Calculated properties

When [Ru(C2H3O2)(OH)(H2O)4]⁰(aq) (octahedral, singlet, ligand bound by 1 carboxyl O; ligand, in any protonation state: acetate) is calculated with ωB97M-V/SMD//B3LYP-D4 with no outer waters, the partial charge on Ru from IAO population analysis is 0.88 e, the q_IAO(OAc) is -0.66 e, the IAO charge per coordinated H2O (avg.) is 0.12 e, the IAO charge on the hydroxide ligand is -0.70 e and the intrinsic atomic orbital (IAO) charge of the most positive hydrogen is 0.431 e.